Computed values

r2SCAN+rVV10 predicts that Ag substituting for B in free-standing single-layer h-BN (remark: depends on the cell's size; not checked against measurements) has a formation energy when neutral (from fcc Ag and α-B) of 9.39 eV.
rev-vdW-DF2 gives K atom adsorbed on the surface of a freestanding 1T-HfS2 monolayer (remark: depends on the cell's size; not checked against measurements) a neutral defect formation energy referenced to bcc K of -1.91 eV.
rev-vdW-DF2 predicts that oxygen atom replacing tellurium in a free-standing GaTe monolayer (remark: a lower bound, as the guest's own compounds aren't counted; not checked against measurements) has a formation energy at q = 0 under gallium-rich conditions with O2 gas as the oxygen source of -2.15 eV and a formation energy at q = 0 under tellurium-rich conditions with O2 gas as the oxygen source of -1.57 eV.
r2SCAN+rVV10 gives S-site Ag in free-standing 2H-WS2 single layer (remark: a lower bound, as the guest's own compounds aren't counted; not checked against measurements) an E^f(q = 0) at the W-rich limit, Ag chemical potential set by bulk fcc Ag of 2.64 eV and an E^f(q = 0) at the S-rich limit, Ag chemical potential set by bulk fcc Ag of 3.91 eV.
rev-vdW-DF2 gives Nb_Mo–H_ad complex in free-standing monolayer 2H-MoSe2 (remark: the same atoms are lower as another defect; not checked against measurements) a formation energy when neutral (from bcc Nb, H2 gas and bcc Mo) of 0.10 eV.
r2SCAN+rVV10 predicts that Zr on W's site in free-standing monolayer 2H-WTe2 (remark: not checked against measurements) has a formation energy for charge state q = 0, with μ_Zr from hexagonal close-packed Zr and μ_W from body-centered cubic W of -1.76 eV.
r2SCAN+rVV10 gives W adatom on free-standing monolayer 2H-WSe2 (remark: the same atoms are lower as another defect; not checked against measurements) a neutral defect formation energy referenced to bcc W of 6.44 eV, a neutral defect formation energy (W-rich) of 6.44 eV and a neutral defect formation energy (Se-rich) of 8.07 eV.
rev-vdW-DF2 predicts that interstitial C inside the layer in free-standing monolayer InSe (remark: the same atoms are lower as another defect; not checked against measurements) has a formation energy when neutral (from graphite) of 4.48 eV.
rev-vdW-DF2 gives Cd on Sn's site in free-standing monolayer 1T-SnS2 (remark: not checked against measurements) a formation energy when neutral (from hcp Cd and α-Sn) of 1.77 eV.
HSE06 gives magnesium atom replacing gallium in a free-standing GaSe monolayer (remark: a lower bound, as the guest's own compounds aren't counted; not checked against measurements) a neutral defect formation energy under Ga-rich conditions, with μ_Mg referenced to hcp Mg of 0.27 eV and a neutral defect formation energy under Se-rich conditions, with μ_Mg referenced to hcp Mg of -1.15 eV.
r2SCAN+rVV10 gives an adsorbed Ti adatom on a free-standing single puckered layer of GeS (remark: the same atoms are lower as another defect; not checked against measurements) an E_form of the neutral defect relative to bulk hcp Ti of 1.61 eV.
HSE06 predicts that an adatom of Ti on free-standing monolayer 1T-PtS2 (remark: the same atoms are lower as another defect; a hybrid suits the metal reservoir poorly; not checked against measurements) has an E_form of the neutral defect relative to bulk hcp Ti of -0.12 eV.
r2SCAN+rVV10 predicts that Cl_S in free-standing monolayer penta-PdS2 (remark: not checked against measurements) has an E_f(q=0), references Cl2 gas and α-S of 0.35 eV.
HSE06 predicts that Sn atom adsorbed on the surface of a freestanding 1T-SnSe2 monolayer (remark: depends on the cell's size; not checked against measurements) has an E_form of the neutral defect relative to bulk α-Sn of 0.45 eV, a neutral defect formation energy (Sn-rich) of 0.45 eV and a neutral defect formation energy (Se-rich) of 1.66 eV.
r2SCAN+rVV10 gives S-site Al in free-standing 2H-MoS2 single layer (remark: a lower bound, as the guest's own compounds aren't counted; not checked against measurements) an E^f(q = 0) at the Mo-rich limit, Al chemical potential set by bulk fcc Al of 2.35 eV and an E^f(q = 0) at the S-rich limit, Al chemical potential set by bulk fcc Al of 3.74 eV.
r2SCAN+rVV10 gives In_ad on free-standing ML phosphorene (remark: depends on the cell's size; a carrier spreads over the cell; not checked against measurements) a charge-neutral formation energy relative to the elemental solid of In of 0.83 eV.
rev-vdW-DF2 predicts that substrate-free 1L 1T-PtSe2 containing an intralayer C interstitial (remark: the same atoms are lower as another defect; not checked against measurements) has a formation energy when neutral (from graphite) of 3.72 eV.
r2SCAN+rVV10 gives Te-site Au in free-standing 2H-MoTe2 single layer (remark: a lower bound, as the guest's own compounds aren't counted; not checked against measurements) an E^f(q = 0) at the Mo-rich limit, Au chemical potential set by bulk fcc Au of 2.16 eV and an E^f(q = 0) at the Te-rich limit, Au chemical potential set by bulk fcc Au of 2.49 eV.
r2SCAN+rVV10 predicts that Se-substitutional Te in freestanding ML 1T-ZrSe2 (remark: a lower bound, as the guest's own compounds aren't counted; not checked against measurements) has a formation energy of the neutral defect (Zr-rich, Te from solid Te) of -1.41 eV and a formation energy of the neutral defect (Se-rich, Te from solid Te) of 0.83 eV.
rev-vdW-DF2 predicts that Se on S's site in free-standing monolayer MoSSe (Janus 2H) (remark: not checked against measurements) has a charge-neutral formation energy, solid Se and α-S references of 0.35 eV.
HSE06 gives cadmium atom replacing gallium in a free-standing GaS monolayer (remark: a lower bound, as the guest's own compounds aren't counted; not checked against measurements) a neutral defect formation energy under Ga-rich conditions, with μ_Cd referenced to hcp Cd of 1.51 eV and a neutral defect formation energy under S-rich conditions, with μ_Cd referenced to hcp Cd of -0.04 eV.
rev-vdW-DF2 predicts that Se-substitutional F in freestanding ML 1T-HfSe2 (remark: depends on the cell's size; not checked against measurements) has an E^f[D^0] with F2 gas and solid Se as reservoirs of -2.43 eV.
HSE06 gives C on Cl's site in free-standing monolayer ZrNCl (β) (remark: not checked against measurements) a formation energy when neutral (from graphite and Cl2 gas) of 6.68 eV.
rev-vdW-DF2 predicts that free-standing puckered SnS ML with Sb at one Sn site (remark: not checked against measurements) has a charge-neutral formation energy, solid Sb and α-Sn references of 1.42 eV.